Simulation summary

We ran DFT-r2SCAN on Sbᵢ diffusion in orthorhombic Si₂N₂O (disilicon dinitride oxide) (Cmc2₁, #36) (path: the lowest for long-range travel along one line, charge -1) (remark: a rival form or path lies close; it may have changed its form; not checked against measurements) and found that its migration barrier at -2% biaxial strain in the (001) plane is 0.969 eV.